First-principles data

Formula & Symmetry & System & Method & Remark & Relative energy (lowest-energy mid-terrace site set to zero) [eV] \\
\hline
cubic Ni (nickel) & Fm-3m & atomic O_ads on the (111) face, O at the terrace center, 1-fold coordinated to terrace Ni, on the unreconstructed stepped (557) surface with 12.0 Å wide terraces and A steps (close-packed, square microfacet), 1 O per 7.3 Å of step length & DFT-PBEsol & not checked against measurements; on a coarse k-mesh; may be a saddle & 2.02 \\
cubic Pt (platinum) & Fm-3m & atomic S_ads on the (111) face, unreconstructed (557) vicinal, 13.6 Å wide terraces bounded by close-packed A steps (square microfacets), S in mid-terrace hcp hollows with 3 bonds to terrace Pt, adsorbates 8.3 Å apart parallel to the steps & DFT-PBEsol & not checked against measurements; on a coarse k-mesh; may be a saddle & 0.16 \\
hexagonal Ru (ruthenium) & P6$_{3}$/mmc & atomic F_ads on the (0001) face, unreconstructed, with the A step (close-packed, with a square microfacet), on the vicinal (01-19) surface with terraces 10.5 Å wide on average, between A and B steps in turn, one F per 8.1 Å of step, with F in the terrace's middle, bonded to 1 Ru of the terrace & DFT-PBEsol & not checked against measurements; on a coarse k-mesh; may be a saddle & 0.20 \\